[r²SCAN+rVV10 with HSE06 band edges] Cmcm ZrSi2(010) on Pm-3m BaSnO3(100) (remark: this method failed a lab check: a barrier's change between two metals on one substrate): electron barrier = -0.68 eV, hole barrier = 3.27 eV
[DFT (r2SCAN)] Pd5B2 in contact with ZnO(10-10): interface energy = 0.98 J/m²
[a dielectric-dependent hybrid+SOC] junction between La0.5Bi0.5ScO3 and BiInO3, strained to La0.5Bi0.5ScO3 (001): hole barrier from the first layer into the second = -0.102 eV, theoretical first layer's gap = 3.841 eV, theoretical second layer's gap = 3.520 eV
[r²SCAN+rVV10 with HSE06 band edges] BaTe(100)/NaLuS2(10-14) interface: valence offset (film less substrate) = 0.90 eV, conduction offset (film less substrate) = -0.30 eV
[DFT (r2SCAN)] crystalline MoZrN2 on amorphous HfSiO4 with 2 O/nm² between them (remark: a learned potential made the glass; this method failed its lab check): effective work function = 4.634 eV
[HSE06+SOC] junction between AlSb and AlAsSb (Sb content 68.75%), strained to GaSb (110): electron barrier from the first layer into the second = -0.109 eV, hole barrier from the first layer into the second = 0.137 eV, theoretical first layer's gap = 1.433 eV, theoretical second layer's gap = 1.460 eV
[r²SCAN+rVV10] P63/mmc InGaO3(0001) on P63/mmc InSe(0001): work of separation = 0.29 J/m², shortest distance across = 3.03 Å, interface dipole = 0.61 eV
[r²SCAN+rVV10] VTc(110)/Cu2O(110) interface: shortest distance across = 1.93 Å, interface dipole = 0.74 eV
[r²SCAN with HSE06 band edges] FeB in contact with ZnO(10-10) (remark: this method failed its lab check): electron barrier = -0.02 eV, hole barrier = 2.52 eV
[r²SCAN+rVV10 with HSE06 band edges] P21/m TaSe3(10-1) on R-3m LaSb5O12(10-11) (remark: this method failed a lab check: a barrier's change between two metals on one substrate): electron barrier = 3.30 eV, hole barrier = 1.40 eV
[hybrid DFT (HSE06)] Co substituting for Ni at the type-B NiSi2(111)/Si(111) interface, 1.95×10¹⁴ per cm² (remark: an idealized interface; the same calculation in r2SCAN failed its lab check): electron barrier = 1.03 eV, hole barrier = 0.12 eV
[HSE06+SOC] Al0.6875Ga0.3125Sb/Al0.0625Ga0.9375Sb on In0.0625Ga0.9375Sb(001): electron barrier from the first layer into the second = -0.474 eV, hole barrier from the first layer into the second = -0.300 eV, theoretical first layer's gap = 1.365 eV, theoretical second layer's gap = 0.591 eV
[r²SCAN with HSE06 band edges] Pt3Pb in contact with β-Ga2O3(001) (remark: this method failed its lab check): electron barrier = 1.35 eV, hole barrier = 2.83 eV
[r²SCAN with hybrid band edges] a-Zr0.6Ca0.4O1.6/GaN (remark: a learned potential made the glass): hole barrier = 1.151 eV
[r²SCAN+rVV10 with HSE06 band edges] matlockite-structured LaOCl(001)/Cu(111) interface: electron barrier = 1.78 eV
[r²SCAN+rVV10] Ru(0001) on TiO2-ended BaTiO3(001) (cubic perovskite structure): spacing = 2.02 Å